First-principles data

- near-interface N vacancy complexed with 2 F atoms at SiO₂/GaN(1-100), GaN side of interface 1, d = 0.5 Å: DFT-HSE06 (remark: one site in one model; its depth differs with its charge; this method missed its lab check) thermodynamic charge transition level ε(+1/-1) referenced to the GaN valence band maximum 2.90 eV
- palladium monosilicide (Pnma), suspended 0.73 nm diameter [100]-oriented nanowire, 16 atoms per unit cell, composition Pd₈Si₈: RPBE on rescaled r²SCAN geometries (remark: this method missed its lab check on elements' work functions; partly reconstructed from the ideal cut) work function 4.47 eV
- tungsten monocarbide (P-6m2), vacancy-mediated migration of palladium, C-site species + V_C pair, chemical-potential range cut off by elemental precipitation or spontaneous vacancies, stability against other compounds not imposed: DFT-r2SCAN (remark: this method missed its lab check; an upper bound; diffusion in real samples may be far faster) activation energy of diffusion with equilibrium vacancies, W-rich 5.31 eV, activation energy of diffusion with equilibrium vacancies, C-rich 5.77 eV
- planar-constrained hexagonal h-GaN with 8.33% of the cations replaced by Ca and 8.33% by Zr, epitaxially strained to the (0001) plane of the wurtzite phase at 0% biaxial strain, single Ga₄₀Ca₄Zr₄N₄₈ SQS: r²SCAN+rVV10 effective CN of Ga 3.1, average first-shell bond length of Ga 1.866 Å, effective CN of Ca 4.2, average first-shell bond length of Ca 2.198 Å, effective CN of Zr 4.0, average first-shell bond length of Zr 2.053 Å
- amorphous form of Ga₂O₃, Ga atom (bonded to 5 O at 1.87 to 2.03 Å) (the lower in coupling of 2 such), melt-quench model no. 7, without defects: DFT-r2SCAN (remark: such values missed their lab check; a learned potential made the glass) nuclear quadrupole coupling constant C_Q of ⁷¹Ga -15.0 MHz, EFG tensor asymmetry 0.31
- amorphous Ga-Zn-O with Ga:Zn = 5:1, O atom (bonded to 3 Ga; 2.78 Å from the defect) at an O vacancy (charge +2; the missing O was bonded to 3 Ga; nearest metals Ga at 2.2 Å, Ga at 2.5 Å, Ga at 2.6 Å, Ga at 3.1 Å and Zn at 3.1 Å): HSE06 on r²SCAN geometries (remark: such values missed their lab check; a learned potential made the glass) ¹⁷O quadrupole coupling constant (C_Q) 4.45 MHz
- transition state in the aqueous oxidation of the Ge-Ge bond of Ge(OGeH3)(GeH3)2-GeH3 (a cluster model of germanium under its native oxide) by H2O2, 3 further explicit waters, etchant at 1 mol/L, one-step oxidation; at this point: 2 Ge-O bonds form, Ge-Ge breaks and O-O breaks: B3LYP-D4/C-PCM Ge-Ge bond distance (bond to the leaving group) 2.552 Å, modulus of the imaginary frequency ω_i 498 cm^-1, incipient Ge–O bond length 2.114 Å, angle θ between the incipient bond and the bond to the leaving group (LG) 63 deg
- ordered Hf₀.₅Zr₀.₅O₂ (Pc), Sb_Hf defect, spin-polarized, total moment 0 μB at charge state -3 and 1 μB at charge state -4, not the lowest-energy structure but a metastable one at charge state -4: DFT-r2SCAN (remark: one charge is never the lowest (negative U); the same atoms are lower as another defect; one charge would lose its carrier to a band) mass-weighted atomic displacement between the relaxed -3 and -4 charge states 4.21 amu^½ Å, peak atomic displacement for the -3/-4 charge-state pair 0.27 Å
- aluminium nitride, Pt_Al defect, charge -2, spin 1/2, about C1 symmetry, nucleus: Al with 4 N at 1.82 to 1.90 Å, 3.02 Å from the atom with the most spin: DD-PBE0 on HSE06 geometries aluminum-27 nuclear quadrupole coupling eQV_zz/h -4.97 MHz, ∫(ρ↑ − ρ↓) dV over the atom's Voronoi cell 0.010 electrons
- sapphire (aluminium oxide), Ga_Al–N_O, C1-symmetric defect with net charge -1: PBEsol at r²SCAN's lattice average N–Al bond length over 2 bonds to the defect N 1.853 Å
- amorphous Ga-Zn-O with Ga:Zn = 1:5, O atom (bonded to 4 Zn; 2.75 Å from the defect) at interstitial H (charge -1; as H on metal; nearest metals Zn at 1.6 Å, Zn at 1.6 Å, Zn at 2.8 Å, Zn at 2.9 Å and Zn at 3.2 Å): DFT-r2SCAN (remark: not checked against measurements; a learned potential made the glass; usually not the lowest form at this charge; includes a lasting rearrangement of the glass; without the cell's charged background, about 0.2 eV higher per unit of positive charge; with the core hole its sign may differ) O 1s binding energy shift without final-state effects, relative to the O average in the defect-free film -0.03 eV, initial-state chemical shift of the O 1s XPS binding energy from the same atom's defect-free value -0.30 eV
- NH₂/NH-terminated β-Si₃N₄(10-10) (4.5 NH₂ nm⁻², 4.5 NH nm⁻²), gain peak (mostly the twist of NH2 bonded to Hf and Si) in the infrared difference spectrum (after less before, reacting groups only, field normal to the surface, 20 cm-1 line width) of the step N-H* + Hf(NMe2)4 → N-Hf(NMe2)3* + HNMe2, slab model with a cell area of 1.3 nm²: r²SCAN+rVV10 (remark: such values missed their lab check in r2SCAN+rVV10; the product may have lower forms) harmonic wavenumber 1080 cm^-1